Crystal & Space group & Method & Remark & Result \\
\hline
thallium(I) arsenate & P6$_3$, #173 & r²SCAN & signs depend on the cell's orientation & piezoelectric matrix element d$_{14}$ (strain-charge form) -1.5 pC/N; piezoelectric matrix element d$_{15}$ (strain-charge form) -0.4 pC/N; piezoelectric matrix element d$_{31}$ (strain-charge form) 3.7 pC/N; piezoelectric matrix element d$_{33}$ (strain-charge form) -20.2 pC/N \\
ordered FeAs$_{0.5}$P$_{1.5}$ & Pm, #6 & r²SCAN & signs depend on the cell's orientation & piezoelectric matrix element d$_{11}$ (strain-charge form) -0.3 pC/N; piezoelectric matrix element d$_{12}$ (strain-charge form) 0.2 pC/N; piezoelectric matrix element d$_{13}$ (strain-charge form) 0.1 pC/N; piezoelectric matrix element d$_{15}$ (strain-charge form) 0.0 pC/N; piezoelectric matrix element d$_{24}$ (strain-charge form) -0.9 pC/N; piezoelectric matrix element d$_{26}$ (strain-charge form) -0.3 pC/N \\
NbCoGe & F$\bar{4}$3m, #216 & r²SCAN & signs depend on the cell's orientation & piezoelectric matrix element d$_{14}$ (strain-charge form) -5.0 pC/N \\
Nb$_2$FePtSn$_2$ & I$\bar{4}$2d, #122 & r²SCAN & signs depend on the cell's orientation & piezoelectric matrix element d$_{14}$ (strain-charge form) 21.7 pC/N; piezoelectric matrix element d$_{36}$ (strain-charge form) 34.6 pC/N \\
Bi$_{12}$SnO$_{20}$ & I23, #197 & r²SCAN & signs depend on the cell's orientation & piezoelectric matrix element d$_{14}$ (strain-charge form) 37.0 pC/N \\
Bi3(Se2O5)(SeO3)3F & P21 & r²SCAN & signs depend on the cell's orientation & piezoelectric matrix element d$_{14}$ (strain-charge form) -1.1 pC/N; piezoelectric matrix element d$_{16}$ (strain-charge form) 3.6 pC/N; piezoelectric matrix element d$_{21}$ (strain-charge form) 2.1 pC/N; piezoelectric matrix element d$_{22}$ (strain-charge form) 2.1 pC/N; piezoelectric matrix element d$_{23}$ (strain-charge form) -4.2 pC/N; piezoelectric matrix element d$_{25}$ (strain-charge form) 9.4 pC/N \\
LiSrPO4 & P61 & r²SCAN & signs depend on the cell's orientation & piezoelectric matrix element d$_{14}$ (strain-charge form) -1.8 pC/N; piezoelectric matrix element d$_{15}$ (strain-charge form) -1.7 pC/N; piezoelectric matrix element d$_{31}$ (strain-charge form) -0.3 pC/N; piezoelectric matrix element d$_{33}$ (strain-charge form) 2.1 pC/N \\
CaCu$_2$GeS$_4$ & I$\bar{4}$2m, #121 & r²SCAN & signs depend on the cell's orientation & piezoelectric matrix element d$_{14}$ (strain-charge form) -12.3 pC/N; piezoelectric matrix element d$_{36}$ (strain-charge form) -49.2 pC/N \\